Simulation summary

Within PBEsol, Zr transport along the Σ9 (221) symmetric [1-10]-tilt grain boundary in face-centered cubic Cu (remark: the same calculation in r2SCAN missed its lab check; may depend on the cell's width) is found to have a migration barrier of the pair of substitutional Zr and a vacancy on Cu sites (along [11-4]) of 1.88 eV and a migration barrier of the Zr interstitial or interstitialcy (along [1-10]) of 0.60 eV.